Formula	Symmetry	Case	Functional	Remark	Result
SiC	P63mc, No. 186	N_C at the C core of the basal-plane 90° Shockley partial dislocation, 4H polytype, Burgers vector 1/3⟨1-100⟩, line along ⟨11-20⟩, glide plane (0001), core structure: glide set, with the single-period reconstruction, one defect per 12.3 Å of line	HSE06 on r2SCAN geometries	not checked against measurements	most stable charge state (at the core, Fermi level at mid-gap) 1 e; most stable charge state (in the bulk, Fermi level at mid-gap) 1 e; transition level above the bulk valence band (+1/0, at the core) 1.64 eV; transition level above the bulk valence band (0/-1, at the core) 1.85 eV
an extra Al atom in amorphous Hf2Si2O5N2	-	Fermi level at mid-gap	PBEsol on r2SCAN geometries	not checked against measurements; a learned potential made the glass	most stable charge state 3 e
Ge	Fd-3m, No. 227	Co on an interstitial site at the Shockley partial with a 90° angle between Burgers vector and dislocation line, Burgers vector 1/6⟨112⟩, line along ⟨110⟩, glide plane (111), core structure: glide set, with the double-period reconstruction, one defect per 16.1 Å of line	HSE06 on r2SCAN geometries	not checked against measurements; an electronic state is unsure	most stable charge state (at the core, Fermi level at mid-gap) -1 e; most stable charge state (in the bulk, Fermi level at mid-gap) 1 e; transition level above the bulk valence band (+1/-1, at the core) 0.31 eV
an extra Ni atom in phosphosilicate glass with one P to eight Si	-	Fermi level at mid-gap	r2SCAN	not checked against measurements; the glass is a bond-switching model	most stable charge state 1 e
W interstitial in a-In2O3	-	E_F = E_g/2 above the VBM	r2SCAN+rVV10 on r2SCAN geometries	not checked against measurements; a learned potential made the glass; the cell was lower at charge +4 and +5, which isn't counted	most stable charge state 6 e
BAs	F-43m, No. 216	O_i at the 30° As-core Shockley partial, Burgers vector 1/6⟨112⟩, line along ⟨110⟩, glide plane (111), core structure: glide set, with its core atoms paired along the line, one defect per 13.5 Å of line	HSE06 on r2SCAN geometries	not checked against measurements	most stable charge state (at the core, Fermi level at mid-gap) 0.00 e; most stable charge state (in the bulk, Fermi level at mid-gap) 0.00 e
InP	F-43m, No. 216	germanium on the phosphorus sublattice at the In-core 30° Shockley partial dislocation, Burgers vector 1/6⟨112⟩, line along ⟨110⟩, glide plane (111), core structure: glide set, with its core atoms paired along the line, one defect per 16.7 Å of line	HSE06 on r2SCAN geometries	not checked against measurements	most stable charge state (at the core, Fermi level 65% of the way up the gap) 1 e; most stable charge state (in the bulk, Fermi level 65% of the way up the gap) -1 e; transition level above the bulk valence band (0/-1, in the bulk) 0.22 eV
Ru interstitial in a-ZnSnO3	-	E_F = E_g/2 above the VBM	r2SCAN	not checked against measurements; a learned potential made the glass; the cell was lower at charge +3, which isn't counted; charge or spin leaves the guest in some cells	most stable charge state 4 e
Co interstitial in a-Zr2Al2O7	-	E_F = E_g/2 above the VBM	DD-PBE0 on r2SCAN geometries	not checked against measurements; a learned potential made the glass	most stable charge state 2 e
Ti interstitial in hydrogenated amorphous silicon nitride (a-SiN:H, 20 at.% H)	-	E_F = E_g/2 above the VBM	r2SCAN	not checked against measurements; the glass is a bond-switching model; no lower charge was tried	most stable charge state 0.00 e
an extra Ir atom in amorphous Nb2O5	-	Fermi level at mid-gap	HSE06 on r2SCAN geometries	not checked against measurements; a learned potential made the glass	most stable charge state 3 e
interstitial Ni in a-C:H (36 at.% H)	-	E_F = E_g/2 above the VBM	PBEsol on r2SCAN geometries	not checked against measurements; the glass is a bond-switching model	most stable charge state 0.00 e
GaN	P63mc, No. 186	F replacing N at a mixed edge–screw threading dislocation with an a+c Burgers vector, Burgers vector b = 1/3⟨11-23⟩, ξ ∥ [0001], glide plane (1-100), most stable core structure found, defect spacing of 10.4 Å along the dislocation line	HSE06 on r2SCAN geometries	not checked against measurements	most stable charge state (at the core, Fermi level at mid-gap) 2 e; most stable charge state (in the bulk, Fermi level at mid-gap) 2 e; transition level above the bulk valence band (+2/0, at the core) 1.79 eV; transition level above the bulk valence band (0/-2, at the core) 2.69 eV; transition level above the bulk valence band (+2/0, in the bulk) 2.68 eV
Ru interstitial in a-WO3	-	E_F = E_g/2 above the VBM	r2SCAN	not checked against measurements; a learned potential made the glass	most stable charge state 3 e
Ni interstitial in a-AlN	-	E_F = E_g/2 above the VBM	PBEsol on r2SCAN geometries	not checked against measurements; a learned potential made the glass	most stable charge state 0.00 e
an extra Li atom in amorphous GeSe	-	Fermi level at mid-gap	PBEsol on r2SCAN geometries	not checked against measurements; a learned potential made the glass	most stable charge state 1 e
extra W atom in organosilicate glass (SiCOH) whose bridges are one-quarter CH2	-	E_F = E_g/2 above the VBM	r2SCAN	not checked against measurements; the glass is a bond-switching model; no lower charge was tried	most stable charge state 0.00 e
Ni interstitial in a-Ta2O5	-	E_F = E_g/2 above the VBM	r2SCAN	not checked against measurements; a learned potential made the glass	most stable charge state 2 e
Ir interstitial in a-InGaZnO4	-	E_F = E_g/2 above the VBM	PBEsol on r2SCAN geometries	not checked against measurements; a learned potential made the glass; charge or spin leaves the guest in some cells	most stable charge state 3 e
single Ag impurity atom in a bond-switched amorphous SiO2 network at ordinary density	-	E_F = E_g/2 above the VBM	r2SCAN	not checked against measurements; the glass is a bond-switching model	most stable charge state 1 e
extra Ge atom in organosilicate glass (SiCOH) with one methyl group to three Si	-	E_F = E_g/2 above the VBM	DD-PBE0 on r2SCAN geometries	not checked against measurements; the glass is a bond-switching model; a higher charge may be more stable; no lower charge was tried	most stable charge state 0.00 e
Ir interstitial in a-SrTiO3	-	E_F = E_g/2 above the VBM	r2SCAN	not checked against measurements; a learned potential made the glass	most stable charge state 1 e
ZnTe	F-43m, No. 216	H_i at the 30° Te-core Shockley partial, 1/6⟨112⟩ Burgers vector, ⟨110⟩ line direction, (111) glide plane, lowest-energy core among those tried, defects 17.3 Å apart along the line	HSE06 on r2SCAN geometries	not checked against measurements	most stable charge state (at the core, Fermi level at mid-gap) 1 e; most stable charge state (in the bulk, Fermi level at mid-gap) 1 e; transition level above the bulk valence band (+1/-1, in the bulk) 1.14 eV
an extra Ag atom in amorphous ZrSiO4	-	Fermi level at mid-gap	PBEsol on r2SCAN geometries	not checked against measurements; a learned potential made the glass	most stable charge state 1 e
an extra Ni atom in amorphous SrTiO3	-	Fermi level at mid-gap	DD-PBE0 on r2SCAN geometries	not checked against measurements; a learned potential made the glass	most stable charge state 2 e
Ni interstitial in a-ZrO2	-	E_F = E_g/2 above the VBM	r2SCAN+rVV10 on r2SCAN geometries	not checked against measurements; a learned potential made the glass	most stable charge state 2 e
an extra Ge atom in amorphous SiOCN with 11% H	-	Fermi level at mid-gap	r2SCAN+rVV10 on r2SCAN geometries	not checked against measurements; the glass is a bond-switching model; no lower charge was tried	most stable charge state 0.00 e
Rh interstitial in a-GeSe	-	E_F = E_g/2 above the VBM	DD-PBE0 on r2SCAN geometries	not checked against measurements; a learned potential made the glass	most stable charge state 1 e
W interstitial in a-HfO2	-	E_F = E_g/2 above the VBM	r2SCAN+rVV10 on r2SCAN geometries	not checked against measurements; a learned potential made the glass	most stable charge state 5 e
Si	Fd-3m, No. 227	interstitial Co at the perfect screw dislocation, Burgers vector 1/2⟨110⟩, line along ⟨110⟩, core structure: glide set, reconstructed with a double period, one defect per 15.4 Å of line	HSE06 on r2SCAN geometries	not checked against measurements	most stable charge state (at the core, Fermi level at mid-gap) 1 e; most stable charge state (in the bulk, Fermi level at mid-gap) 1 e; transition level above the bulk valence band (+1/0, at the core) 0.63 eV; transition level above the bulk valence band (+1/0, in the bulk) 1.13 eV
an extra Rh atom in amorphous GeO2	-	Fermi level at mid-gap	HSE06 on r2SCAN geometries	not checked against measurements; a learned potential made the glass	most stable charge state 1 e
extra Au atom in organosilicate low-k glass (SiCOH) with one methyl group bonded to each Si	-	E_F = E_g/2 above the VBM	PBEsol on r2SCAN geometries	not checked against measurements; the glass is a bond-switching model	most stable charge state 0.00 e